According to transition-state theory with Eckart tunneling on ωB97M-V//ωB97X-D3(BJ), the gas-phase reaction SiCl3(CH2CH2CH3) + SiH(OSiH3)3 → SiHCl2(CH2CH2CH3) + SiCl(OSiH3)3 (second reactant: a molecular model of a hydride; surface modeled: silica) (remark: not checked against measurements) has a log10 of the ratio of reaction rate to collision rate at 100 °C in the high-pressure limit of -30.8, a log10 of the ratio of reaction rate to collision rate at 200 °C in the high-pressure limit of -25.8, a log10 of the ratio of reaction rate to collision rate at 300 °C in the high-pressure limit of -22.5 and a log10 of the ratio of reaction rate to collision rate at 400 °C in the high-pressure limit of -20.2.
According to transition-state theory on r2SCAN+rVV10, the reaction C3H9Si* + H2O → C3H10Si + OH* at a full inhibitor layer of chlorotrimethylsilane (bound by SiMe3Cl → SiC3H9* + Cl*; 2.0 per nm²) on pristine W(110) (cell footprint 1.48 nm², gas pressure set to 10 Pa) (remark: this method missed its lab check on layers' densities and losses; the products lie above the transition state) has a log10 of the reactive sticking probability at 250 °C of -0.8.
At the transition-state theory on rev-vdW-DF2//r2SCAN+rVV10 level, the reaction Hf(NMe2)4 → C8H23HfN4* + H* (by C-H scission, on the surface's metal atoms; Hf(NMe2)4 = tetrakis(dimethylamido)hafnium) at a full inhibitor layer of acetic acid (bound by AcOH → C2H3O2* + ½ H2; 5.6 per nm²) on clean (100) surface of TiN (cell footprint 1.78 nm², gas pressure set to 10 Pa) (remark: not checked against measurements; from a constrained structure, not a true saddle; with estimated vibrations) shows a log10 of the reactive sticking probability at 250 °C of -37.9.
According to transition-state theory with Eckart tunneling on ωB97M-V//ωB97X-D3(BJ), the gas-phase ligand exchange CrO2Cl2 + BH3 → CrH(O)2Cl + BH2Cl (remark: not checked against measurements; overstated, as the saddle lies below the reactants) has a log10 of the ratio of reaction rate to collision rate at 100 °C in the high-pressure limit of -2.8, a log10 of the ratio of reaction rate to collision rate at 200 °C in the high-pressure limit of -3.0, a log10 of the ratio of reaction rate to collision rate at 300 °C in the high-pressure limit of -3.2 and a log10 of the ratio of reaction rate to collision rate at 400 °C in the high-pressure limit of -3.3.
According to transition-state theory with Eckart tunneling on ωB97M-V//ωB97X-D3(BJ), the exchange reaction BCl3(g) + SiH2Cl2(g) → BHCl2(g) + SiHCl3(g) (remark: not checked against measurements) has a log10 of the ratio of reaction rate to collision rate at 100 °C in the high-pressure limit of -18.6, a log10 of the ratio of reaction rate to collision rate at 200 °C in the high-pressure limit of -15.8, a log10 of the ratio of reaction rate to collision rate at 300 °C in the high-pressure limit of -13.9 and a log10 of the ratio of reaction rate to collision rate at 400 °C in the high-pressure limit of -12.6.
At the transition-state theory on r2SCAN+rVV10 level, the reaction MoCl5 → MoCl4* + Cl* at a full inhibitor layer of aniline (bound by aniline → C6H6N* + ½ H2; 2.6 per nm²), less one molecule per cell, on bare Mo(110) (1.54 nm² cell, gas at 10 Pa) (remark: not checked against measurements; an upper limit; with estimated vibrations) shows a log10 of the reactive sticking probability at 400 °C of 0.0.
According to transition-state theory with Eckart tunneling on ωB97M-V//ωB97X-D3(BJ), the gas-phase reaction Ru(C2H5)Cp(CO) + Si(OOH)(OSiH3)3 → RuH(OOSi(OSiH3)3)(C2H5)Cp(CO) (second reactant: a molecular model of a hydroperoxide; surface modeled: silica) (remark: not checked against measurements) has a log10 of the ratio of reaction rate to collision rate at 100 °C in the high-pressure limit of -15.1, a log10 of the ratio of reaction rate to collision rate at 200 °C in the high-pressure limit of -13.6, a log10 of the ratio of reaction rate to collision rate at 300 °C in the high-pressure limit of -12.5 and a log10 of the ratio of reaction rate to collision rate at 400 °C in the high-pressure limit of -11.8.
At the transition-state theory with Eckart tunneling on ωB97M-V//ωB97X-D3(BJ) level, the gas-phase abstraction reaction of MoO2Br2 with SiCl3 to give MoO2Br and SiBrCl3 (remark: not checked against measurements; overstated, as the saddle lies below the reactants) shows a log10 of the ratio of reaction rate to collision rate at 100 °C in the high-pressure limit of -4.0, a log10 of the ratio of reaction rate to collision rate at 200 °C in the high-pressure limit of -4.4, a log10 of the ratio of reaction rate to collision rate at 300 °C in the high-pressure limit of -4.6 and a log10 of the ratio of reaction rate to collision rate at 400 °C in the high-pressure limit of -4.8.
According to transition-state theory on r2SCAN+rVV10, the reaction [C4H9O3P]H* + MoCl5 → [C4H9O3P]MoCl4* + HCl at a full inhibitor layer of butylphosphonic acid (bound by BuPO3H2 + OH* → PC4H10O3* + H2O; 3.4 per nm²), less one molecule per cell, on amorphous SiO2 surface with an OH density of 4.1 nm⁻² (cell footprint 1.45 nm², gas pressure set to 10 Pa) (remark: not checked against measurements; no saddle was found; one patch of a glass that a learned potential made; the products lie above the transition state; the slab has a lower form; with estimated vibrations) has a log10 of the reactive sticking probability at 400 °C of -1.0.
At the transition-state theory with Eckart tunneling on ωB97M-V//ωB97X-D3(BJ) level, the gas-phase ligand exchange Ru(CH3)Cp(CO)2 + SiH2Cl2 → RuCpCl(CO)2 + SiH2ClCH3 (remark: not checked against measurements; part of the path wasn't followed, so the barrier may be higher) shows a log10 of the ratio of reaction rate to collision rate at 100 °C in the high-pressure limit of -23.3, a log10 of the ratio of reaction rate to collision rate at 200 °C in the high-pressure limit of -19.5, a log10 of the ratio of reaction rate to collision rate at 300 °C in the high-pressure limit of -17.1 and a log10 of the ratio of reaction rate to collision rate at 400 °C in the high-pressure limit of -15.4.
At the transition-state theory with Eckart tunneling on ωB97M-V//ωB97X-D3(BJ) level, the reaction of SiH(CH3)3 with HCl to form SiCl(CH3)3 and H2 in the gas phase (remark: this method missed its lab check on rates) shows a log10 of the ratio of reaction rate to collision rate at 100 °C in the high-pressure limit of -21.4, a log10 of the ratio of reaction rate to collision rate at 200 °C in the high-pressure limit of -17.7, a log10 of the ratio of reaction rate to collision rate at 300 °C in the high-pressure limit of -15.2 and a log10 of the ratio of reaction rate to collision rate at 400 °C in the high-pressure limit of -13.5.
According to transition-state theory on rev-vdW-DF2//r2SCAN+rVV10, the reaction N-H* + Mo(NMe2)4 → N-Mo(NMe2)3* + HNMe2 (Mo(NMe2)4 = tetrakis(dimethylamido)molybdenum) on a-Si3N4 with 4.3 NH2/nm² and 4.3 NH/nm² (cell footprint 1.16 nm², gas pressure set to 10 Pa) (remark: this method missed its lab check on sticking probabilities; its edge-sharing tetrahedra may be unusually reactive; one patch of a glass that a learned potential made; the slab has a lower form) has a log10 of the reactive sticking probability at 250 °C of -7.2.
At the transition-state theory on rev-vdW-DF2//r2SCAN+rVV10 level, the reaction MoCl5 → MoCl4* + Cl* on bare WC(0001), ending in W (cell footprint 0.88 nm², gas pressure set to 10 Pa) (remark: this method missed its lab check on sticking probabilities; a lower, reacted state exists; an upper limit; no saddle was found) shows a log10 of the reactive sticking probability at 250 °C of 0.0.
At the transition-state theory with Eckart tunneling on ωB97M-V//ωB97X-D3(BJ) level, the gas-phase ligand exchange In(CH3)3 + SiH2Cl2 → InH(CH3)2 + SiHCl2CH3 (remark: not checked against measurements) shows a log10 of the ratio of reaction rate to collision rate at 100 °C in the high-pressure limit of -17.9, a log10 of the ratio of reaction rate to collision rate at 200 °C in the high-pressure limit of -15.5, a log10 of the ratio of reaction rate to collision rate at 300 °C in the high-pressure limit of -13.9 and a log10 of the ratio of reaction rate to collision rate at 400 °C in the high-pressure limit of -12.7.
At the transition-state theory on r2SCAN+rVV10 level, the reaction MoO2Cl2 → MoO2Cl* + Cl* at a full inhibitor layer of acetylacetone (enol) (bound by Hacac → C5H7O2* + ½ H2; 2.5 per nm²), less one molecule per cell, on bare Ru(0001) (1.57 nm² cell, gas at 10 Pa) (remark: not checked against measurements; an upper limit; with estimated vibrations) shows a log10 of the reactive sticking probability at 400 °C of 0.0.
At the transition-state theory with Eckart tunneling on ωB97M-V//ωB97X-D3(BJ) level, the gas-phase abstraction Ni(EtCp)2 + OH → Ni(cyclo[C(CHCH3)CHCHCHCH])(EtCp) + H2O (remark: not checked against measurements; overstated, as the saddle lies below the reactants) shows a log10 of the ratio of reaction rate to collision rate at 100 °C in the high-pressure limit of -4.7, a log10 of the ratio of reaction rate to collision rate at 200 °C in the high-pressure limit of -4.8, a log10 of the ratio of reaction rate to collision rate at 300 °C in the high-pressure limit of -4.8 and a log10 of the ratio of reaction rate to collision rate at 400 °C in the high-pressure limit of -4.8.
At the transition-state theory with Eckart tunneling on ωB97M-V//ωB97X-D3(BJ) level, SiCl(CH3)3 + Si2H6 → CH3SiCl(CH3)SiH3 + SiH3CH3 (silylation, gas phase) (remark: not checked against measurements) shows a log10 of the ratio of reaction rate to collision rate at 100 °C in the high-pressure limit of -53.4, a log10 of the ratio of reaction rate to collision rate at 200 °C in the high-pressure limit of -43.4, a log10 of the ratio of reaction rate to collision rate at 300 °C in the high-pressure limit of -36.9 and a log10 of the ratio of reaction rate to collision rate at 400 °C in the high-pressure limit of -32.3.
According to transition-state theory with Eckart tunneling on ωB97M-V//ωB97X-D3(BJ), the gas-phase protolysis Pt(CH3)2(cod) + CH3OH → Pt(CH3O)(CH3)(cod) + CH4 (cod: 1,5-cyclooctadiene) (remark: this method missed its lab check on rates) has a log10 of the ratio of reaction rate to collision rate at 100 °C in the high-pressure limit of -23.0, a log10 of the ratio of reaction rate to collision rate at 200 °C in the high-pressure limit of -19.5, a log10 of the ratio of reaction rate to collision rate at 300 °C in the high-pressure limit of -17.1 and a log10 of the ratio of reaction rate to collision rate at 400 °C in the high-pressure limit of -15.4.
According to transition-state theory on HSE06-D3(BJ)//r2SCAN+rVV10, the reaction [C4H9S]* + MoCl5 → Cl* + [C4H9S]MoCl4 at a full inhibitor layer of butanethiol (bound by BuSH + OH* → C4H9S* + H2O; 5.6 per nm²) on OH-covered Cu2O(100) (5.6 bridging OH per nm²), a model for native Cu oxide (cell footprint 1.43 nm², gas pressure set to 10 Pa) (remark: not checked against measurements; a higher saddle may lie on the way; a surface atom is drawn up, over an unknown barrier; from a constrained structure, not a true saddle; includes a rearrangement of the surface; its electronic state is in doubt; the top may be a constrained point on the way into the layer; with estimated vibrations) has a log10 of the reactive sticking probability at 400 °C of -18.1.
At the transition-state theory with Eckart tunneling on ωB97M-V//ωB97X-D3(BJ) level, the gas-phase protolysis B(CH3)3 + HCl → BCl(CH3)2 + CH4 (remark: this method missed its lab check on rates) shows a log10 of the ratio of reaction rate to collision rate at 100 °C in the high-pressure limit of -15.5, a log10 of the ratio of reaction rate to collision rate at 200 °C in the high-pressure limit of -13.2, a log10 of the ratio of reaction rate to collision rate at 300 °C in the high-pressure limit of -11.5 and a log10 of the ratio of reaction rate to collision rate at 400 °C in the high-pressure limit of -10.4.
According to transition-state theory with Eckart tunneling on ωB97M-V//ωB97X-D3(BJ), the gas-phase oxidative addition Ir(EtCp) + NH3 → IrH(EtCp)(NH2) (remark: this method missed its lab check on rates; in ωB97M-V at 300 °C it's limited by collisions, so only an upper bound; needs a change of spin, so may be far slower; overstated, as the saddle lies below the reactants; may be far slower at low pressure; strong spin-orbit coupling is left out) has a log_10 P_rxn per collision (triplet PES, T = 100 °C, high-pressure limit) of 0.0, a log_10 P_rxn per collision (triplet PES, T = 200 °C, high-pressure limit) of 0.0, a log_10 P_rxn per collision (triplet PES, T = 300 °C, high-pressure limit) of 0.0 and a log_10 P_rxn per collision (triplet PES, T = 400 °C, high-pressure limit) of -0.2.
According to transition-state theory with Eckart tunneling on ωB97M-V//ωB97X-D3(BJ), the gas-phase reaction MoO2Br2 + SiF(OSiH3)3 → MoO2BrF + SiBr(OSiH3)3 (second reactant: a molecular model of a fluoride; surface modeled: silica) (remark: not checked against measurements) has a log10 of the ratio of reaction rate to collision rate at 100 °C in the high-pressure limit of -22.3, a log10 of the ratio of reaction rate to collision rate at 200 °C in the high-pressure limit of -19.1, a log10 of the ratio of reaction rate to collision rate at 300 °C in the high-pressure limit of -17.0 and a log10 of the ratio of reaction rate to collision rate at 400 °C in the high-pressure limit of -15.5.
At the transition-state theory on r2SCAN+rVV10 level, the reaction Mo(C6H6)2 → Mo(C6H6)* + C6H6 on amorphous Al2O3 with 7.2 OH per nm² (1.11 nm² cell, gas at 10 Pa) (remark: this method missed its lab check on sticking probabilities; a higher saddle may lie on the way; a lower path may exist; a structure isn't fully relaxed; an upper limit; one patch of a glass that a learned potential made; the slab has a lower form) shows a log10 of the reactive sticking probability at 250 °C of -12.3.
At the transition-state theory on rev-vdW-DF2//r2SCAN+rVV10 level, the reaction Mo(NtBu)2(NMe2)2 → Mo(NtBu)2(NMe2)* + NMe2* (Mo(NtBu)2(NMe2)2 = bis(tert-butylimido)bis(dimethylamido)molybdenum) on clean C54-TiSi2(001) surface (cell footprint 1.57 nm², gas pressure set to 10 Pa) (remark: this method missed its lab check on sticking probabilities; an upper limit; no saddle was found; other bonds change too; the slab has a lower form) shows a log10 of the reactive sticking probability at 250 °C of 0.0.
At the transition-state theory on ωB97M-V//r2SCAN+rVV10 level, the reaction OH* + Hthd → thd* + H2O (Hthd = 2,2,6,6-tetramethyl-3,5-heptanedione (enol)) on amorphous HfO2 surface with an OH density of 6.7 nm⁻² (cell footprint 2.39 nm², gas pressure set to 10 Pa) (remark: r2SCAN+rVV10 missed its lab check on sticking probabilities; no saddle was found; one patch of a glass that a learned potential made; with estimated vibrations) shows a log10 of the reactive sticking probability at 250 °C of 0.0.
According to transition-state theory with Eckart tunneling on ωB97M-V//ωB97X-D3(BJ), the gas-phase protolysis Rh(acac)3 + CH3OH → Rh(CH3O)(acac)2 + Hacac (Hacac: acetylacetone (enol), acac: acetylacetonate) (remark: this method missed its lab check on rates; in ωB97M-V at 300 °C it's limited by the products' separation, so only an upper bound; a second search found a slower path, over a saddle) has a log10 of the ratio of reaction rate to collision rate at 100 °C in the high-pressure limit of -18.6, a log10 of the ratio of reaction rate to collision rate at 200 °C in the high-pressure limit of -14.1, a log10 of the ratio of reaction rate to collision rate at 300 °C in the high-pressure limit of -11.5 and a log10 of the ratio of reaction rate to collision rate at 400 °C in the high-pressure limit of -10.2.
At the transition-state theory with Eckart tunneling on ωB97M-V//ωB97X-D3(BJ) level, the gas-phase abstraction reaction of HfCl4 with SiCl3 to give HfCl3 and SiCl4 (remark: not checked against measurements; strong spin-orbit coupling is left out) shows a log10 of the ratio of reaction rate to collision rate at 100 °C in the high-pressure limit of -10.0, a log10 of the ratio of reaction rate to collision rate at 200 °C in the high-pressure limit of -9.1, a log10 of the ratio of reaction rate to collision rate at 300 °C in the high-pressure limit of -8.4 and a log10 of the ratio of reaction rate to collision rate at 400 °C in the high-pressure limit of -8.0.
At the transition-state theory on r2SCAN+rVV10 level, the reaction [C2H5O]* + HfCl4 → Cl* + [C2H5O]HfCl3 at a full inhibitor layer of ethanol (bound by EtOH + OH* → C2H5O* + H2O; 4.1 per nm²) on amorphous TiO2 surface with an OH density of 4.1 nm⁻² (cell footprint 1.46 nm², gas pressure set to 10 Pa) (remark: not checked against measurements; a higher saddle may lie on the way; no saddle was found; one patch of a glass that a learned potential made; the products lie above the transition state; with estimated vibrations) shows a log10 of the reactive sticking probability at 250 °C of 0.0.
According to transition-state theory with Eckart tunneling on ωB97M-V//ωB97X-D3(BJ), the gas-phase abstraction reaction of Al(C2H5)3 with OH to give Al(CH3CH)(C2H5)2 and H2O (remark: in ωB97M-V at 300 °C it's limited by collisions, so only an upper bound; overstated, as the saddle lies below the reactants; the pair may be trapped as a complex) has a log10 of the ratio of reaction rate to collision rate at 100 °C in the high-pressure limit of 0.0, a log10 of the ratio of reaction rate to collision rate at 200 °C in the high-pressure limit of 0.0, a log10 of the ratio of reaction rate to collision rate at 300 °C in the high-pressure limit of 0.0 and a log10 of the ratio of reaction rate to collision rate at 400 °C in the high-pressure limit of 0.0.
At the transition-state theory with Eckart tunneling on ωB97M-V//ωB97X-D3(BJ) level, the exchange reaction RhCl(PF3)2(g) + Zn(C2H5)2(g) → Rh(C2H5)(PF3)2(g) + Zn(C2H5)Cl(g) (remark: not checked against measurements; overstated, as the saddle lies below the reactants) shows a log10 of the ratio of reaction rate to collision rate at 100 °C in the high-pressure limit of 0.0, a log10 of the ratio of reaction rate to collision rate at 200 °C in the high-pressure limit of -0.2, a log10 of the ratio of reaction rate to collision rate at 300 °C in the high-pressure limit of -1.2 and a log10 of the ratio of reaction rate to collision rate at 400 °C in the high-pressure limit of -2.1.
According to transition-state theory with Eckart tunneling on ωB97M-V//ωB97X-D3(BJ), the gas-phase reaction Si(CH3)3(N(CH3)2) + Si(O)(OSiH3)3 → Si(CH2)(CH3)2(N(CH3)2) + Si(OH)(OSiH3)3 (second reactant: a molecular model of a non-bridging oxygen, which is an Si-O radical; surface modeled: silica) (remark: not checked against measurements; overstated, as the saddle lies below the reactants) has a log10 of the ratio of reaction rate to collision rate at 100 °C in the high-pressure limit of -5.3, a log10 of the ratio of reaction rate to collision rate at 200 °C in the high-pressure limit of -6.0, a log10 of the ratio of reaction rate to collision rate at 300 °C in the high-pressure limit of -6.4 and a log10 of the ratio of reaction rate to collision rate at 400 °C in the high-pressure limit of -6.7.
According to transition-state theory on HSE06-D3(BJ)//r2SCAN+rVV10, the reaction O-H* + SiMe3(NMe2) → O-SiMe3* + HNMe2 (SiMe3(NMe2) = (dimethylamino)trimethylsilane) on amorphous MoO3, OH coverage 4.1 nm⁻² (native MoOx model) (cell footprint 1.46 nm², gas pressure set to 10 Pa) (remark: r2SCAN+rVV10 missed its lab check on sticking probabilities; a lower, reacted state exists; from a constrained structure, not a true saddle; one patch of a glass that a learned potential made; with estimated vibrations) has a log10 of the reactive sticking probability at 250 °C of -4.9.